The (110) surface of Zr4CoAg [P4/mmm] (6.8 Å film) was studied in DFT-HSE06 (remark: doubtful), where its work function equals 3.77 eV.